Calculated properties

DFT-r2SCAN run on HfZr3NbC3N2 [Imm2] finished: DOS near EF (about ±0.4 eV) = 0.263 states/eV per atom, E_mix (ref. Hf4NbC3N2 and Zr4NbC3N2, both Imm2) = 1.399 meV per atom
DFT-PBEsol run on MgZn2-type ScFe2, Cu_{Fe} defect (site 1 of 2), with 12.5% copper finished: DOS near EF (about ±0.4 eV) = 1.006 states/eV per atom, spin polarization near EF = -9.55 %, net spin magnetization integrated over the cell = 8.525 μ_B, highest spin moment of any atom = 1.498 μ_B
DFT-PBEsol run on HfTa2Si6 [C222], V_{Ta}⁰ defect, supercell of 36 atoms finished: DOS near EF (about ±0.4 eV) = 0.287 states/eV per atom
DFT-r2SCAN run on InGaNAs [Pm] finished: DOS near EF (about ±0.4 eV) = 0.094 states/eV per atom
PBEsol+D3(BJ) run on NaAlSi [P4/nmm], (001) biaxial strain, ε∥ = +0.75% finished: DOS near EF (about ±0.4 eV) = 0.152 states/eV per atom
DFT (LDA) run on TaWSe2Te2 [P3m1], Sb_{Te} defect (next to 3 Ta), 1 out of 8 (remark: doubtful: the average over energy may be far from the value at the Fermi level itself, and can even change the other way) finished: DOS near EF (about ±0.4 eV) = 0.398 states/eV per atom
optB88-vdW run on TiMoS4 [P-6m2] (remark: doubtful) finished: DOS near EF (about ±0.4 eV) = 0.210 states/eV per atom
AM05 run on cupric oxide (CuO) [P4_2/mmc], N_{O} defect, with 25% nitrogen finished: DOS near EF (about ±0.4 eV) = 0.438 states/eV per atom